Simulation summary

DFT (r2SCAN) gives a suspended (010)-oriented film, 0.91 nm in thickness, of titanium monosilicide (Pnma) (5-layer slab at 300 K, current in the [100] direction) (remark: not checked against measurements; very sensitive to the Fermi level) a ballistic conductance per width (Fermi level shifted by -0.2 eV) of 3.48 G₀/nm, a ballistic conductance per width (Fermi level shifted by -0.1 eV) of 2.87 G₀/nm, a ballistic conductance per width (Fermi level shifted by +0.1 eV) of 3.00 G₀/nm and a ballistic conductance per width (Fermi level shifted by +0.2 eV) of 4.38 G₀/nm. DFT (r2SCAN) gives a free-standing 0.72 nm thick (100) film of Cu (Fm-3m) (4 atomic layers, with 7.8 Cl atoms/nm² adsorbed in an ordered layer on the top face, 300 K, current along [001]) (remark: not checked against measurements) a ballistic conductance per width of 6.91 G₀/nm, a ballistic conductance per cross-sectional area of 0.749 ×10¹⁵ S/m², a ratio to the bulk's ballistic conductance per area of 0.676, a ratio to the bulk's conductivity (at the same constant relaxation time) of 0.460 and a ratio to the clean film's ballistic conductance (along the same crystal direction) of 0.667. RPBE on rescaled r²SCAN geometries predicts that a suspended (100)-oriented film, 0.71 nm in thickness, of cobalt disilicide (Fm-3m) (thickness 5 atomic layers, two Si-terminated surfaces, plus an ordered top-side O adlayer, areal density 7.1 at./nm², T = 300 K, I ∥ [001]) (remark: not checked against measurements) has a ballistic conductance per width (Fermi level shifted by -0.2 eV) of 6.30 G₀/nm, a ballistic conductance per width (Fermi level shifted by -0.1 eV) of 6.62 G₀/nm, a ballistic conductance per width (Fermi level shifted by +0.1 eV) of 5.71 G₀/nm and a ballistic conductance per width (Fermi level shifted by +0.2 eV) of 5.70 G₀/nm. DFT (r2SCAN) gives a suspended (110)-oriented film, 0.7 nm in thickness, of tantalum metal (Im-3m) (3 layers of atoms, upper face decorated with ordered chlorine adatoms (6.5 nm⁻²), J ∥ [1-1-1], T = 300 K) (remark: not checked against measurements) a ballistic conductance per width (Fermi level shifted by -0.2 eV) of 9.00 G₀/nm, a ballistic conductance per width (Fermi level shifted by -0.1 eV) of 9.32 G₀/nm, a ballistic conductance per width (Fermi level shifted by +0.1 eV) of 8.87 G₀/nm and a ballistic conductance per width (Fermi level shifted by +0.2 eV) of 9.06 G₀/nm. RPBE on rescaled r²SCAN geometries predicts that a suspended (0001)-oriented film, 0.66 nm in thickness, of niobium disilicide (P6_222) (3-layer slab at 300 K, current in the [10-10] direction) (remark: not checked against measurements) has a ballistic conductance per width (Fermi level shifted by -0.2 eV) of 5.52 G₀/nm, a ballistic conductance per width (Fermi level shifted by -0.1 eV) of 4.38 G₀/nm, a ballistic conductance per width (Fermi level shifted by +0.1 eV) of 4.70 G₀/nm and a ballistic conductance per width (Fermi level shifted by +0.2 eV) of 4.78 G₀/nm. RPBE on rescaled r²SCAN geometries predicts that a suspended (111)-oriented film, 1.11 nm in thickness, of iridium (Fm-3m) (5 layers of atoms, upper face decorated with ordered hydrogen adatoms (7.8 nm⁻²), J ∥ [10-1], T = 300 K) (remark: not checked against measurements) has a ballistic conductance per width of 21.0 G₀/nm, a ballistic conductance per cross-sectional area of 1.45 ×10¹⁵ S/m², a ratio to the bulk's ballistic conductance per area of 0.729, a ratio to the bulk's conductivity (at the same constant relaxation time) of 0.523 and a ratio to the clean film's ballistic conductance (along the same crystal direction) of 0.810. PBEsol + non-self-consistent spin-orbit coupling on rescaled r²SCAN geometries predicts that a suspended (0001)-oriented film, 2.99 nm in thickness, of ruthenium metal (P6_3/mmc) (14-layer slab at 300 K, current in the [11-20] direction) (remark: not checked against measurements) has a ballistic conductance per width (Fermi level shifted by -0.2 eV) of 56.2 G₀/nm, a ballistic conductance per width (Fermi level shifted by -0.1 eV) of 55.9 G₀/nm, a ballistic conductance per width (Fermi level shifted by +0.1 eV) of 58.9 G₀/nm and a ballistic conductance per width (Fermi level shifted by +0.2 eV) of 59.4 G₀/nm. PBEsol on rescaled r²SCAN geometries gives a suspended (111)-oriented film, 0.66 nm in thickness, of metallic rhodium (Fm-3m) (3-layer slab at 300 K, current in the [10-1] direction) (remark: not checked against measurements) a ballistic conductance per width of 17.9 G₀/nm, a ballistic conductance per cross-sectional area of 2.12 ×10¹⁵ S/m², a ratio to the bulk's ballistic conductance per area of 0.910 and a ratio to the bulk's conductivity (at the same constant relaxation time) of 0.682. DFT (r2SCAN) predicts that a suspended (001)-oriented film, 0.84 nm in thickness, of nickel monosilicide (Pnma) (12 atomic layers, Si termination top and bottom, bulk-truncated d12(Si–Ni) = 0.59 Å, ordered H adatoms (5.9 nm⁻²) on the top face only, 300 K, I ∥ [100]) (remark: not checked against measurements) has a ballistic conductance per width of 3.83 G₀/nm, a ballistic conductance per cross-sectional area of 0.355 ×10¹⁵ S/m², a ratio to the bulk's ballistic conductance per area of 0.548 and a ratio to the bulk's conductivity (at the same constant relaxation time) of 0.231. PBEsol + non-self-consistent spin-orbit coupling predicts that a suspended (100)-oriented film, 1.18 nm in thickness, of platinum (Fm-3m) (6-layer slab at 300 K, current in the [001] direction) (remark: not checked against measurements) has a ballistic conductance per width (Fermi level shifted by -0.2 eV) of 21.9 G₀/nm, a ballistic conductance per width (Fermi level shifted by -0.1 eV) of 21.2 G₀/nm, a ballistic conductance per width (Fermi level shifted by +0.1 eV) of 18.1 G₀/nm and a ballistic conductance per width (Fermi level shifted by +0.2 eV) of 17.4 G₀/nm. PBEsol on rescaled r²SCAN geometries predicts that a suspended (110)-oriented film, 0.64 nm in thickness, of AlIr (Pm-3m) (3 layers of atoms, upper face decorated with ordered chlorine adatoms (7.9 nm⁻²), J ∥ [001], T = 300 K) (remark: not checked against measurements; the adsorbed atoms are so close that they probably repel and overlap) has a ballistic conductance per width of 7.12 G₀/nm, a ballistic conductance per cross-sectional area of 0.869 ×10¹⁵ S/m², a ratio to the bulk's ballistic conductance per area of 2.54, a ratio to the bulk's conductivity (at the same constant relaxation time) of 2.18 and a ratio to the clean film's ballistic conductance (along the same crystal direction) of 0.804. RPBE on rescaled r²SCAN geometries predicts that a suspended (101)-oriented film, 1.19 nm in thickness, of tungsten disilicide (I4/mmm) (slab of 12 atomic planes cleaved to leave Si 0.99 Å above the underlying W plane on each face, conduction along [010] at 300 K) (remark: not checked against measurements) has a ballistic conductance per width of 8.10 G₀/nm, a ballistic conductance per cross-sectional area of 0.523 ×10¹⁵ S/m², a ratio to the bulk's ballistic conductance per area of 4.00 and a ratio to the bulk's conductivity (at the same constant relaxation time) of 2.25. RPBE on rescaled PBEsol geometries predicts that a suspended (100)-oriented film, 2.96 nm in thickness, of cobalt aluminide (Pm-3m) (21 atomic planes, both outermost planes Al, [010] transport at 300 K) (remark: not checked against measurements) has a ballistic conductance per width of 18.9 G₀/nm, a ballistic conductance per cross-sectional area of 0.486 ×10¹⁵ S/m², a ratio to the bulk's ballistic conductance per area of 1.04, a ratio to the bulk's conductivity (at the same constant relaxation time) of 1.04 and a share of the ballistic conductance in the majority spin channel of 64 %. DFT (r2SCAN) predicts that a free-standing 1.68 nm thick (10-10) film of MoP (P-6m2) (12 atomic layers, unlike faces with the top one P-terminated, 300 K, current along [1-210]) (remark: not checked against measurements) has a ballistic conductance per width of 11.2 G₀/nm, a ballistic conductance per cross-sectional area of 0.518 ×10¹⁵ S/m², a ratio to the bulk's ballistic conductance per area of 0.863 and a ratio to the bulk's conductivity (at the same constant relaxation time) of 0.622. DFT (r2SCAN) predicts that a free-standing 1.1 nm thick (100) film of CoSi (P213) (20 atomic layers, both faces Co/Si-terminated and cut 0.87 Å above the next Co/Si layer, 300 K, current along the less conductive in-plane <100> axis) (remark: not checked against measurements; magnetic here, unlike the bulk, perhaps spuriously; functionals differ widely on its moments) has a ballistic conductance per width (Fermi level shifted by -0.2 eV) of 4.18 G₀/nm, a ballistic conductance per width (Fermi level shifted by -0.1 eV) of 2.81 G₀/nm, a ballistic conductance per width (Fermi level shifted by +0.1 eV) of 2.62 G₀/nm and a ballistic conductance per width (Fermi level shifted by +0.2 eV) of 2.71 G₀/nm. DFT (r2SCAN) predicts that a suspended (111)-oriented film, 0.62 nm in thickness, of nickel disilicide (Fm-3m) (slab of 6 atomic planes cleaved to leave Si 0.78 Å above the underlying Ni plane on each face, conduction along [10-1] at 300 K) (remark: not checked against measurements; a slightly lower magnetic state may exist) has a ballistic conductance per width (Fermi level shifted by -0.2 eV) of 3.50 G₀/nm, a ballistic conductance per width (Fermi level shifted by -0.1 eV) of 3.52 G₀/nm, a ballistic conductance per width (Fermi level shifted by +0.1 eV) of 5.63 G₀/nm and a ballistic conductance per width (Fermi level shifted by +0.2 eV) of 5.39 G₀/nm.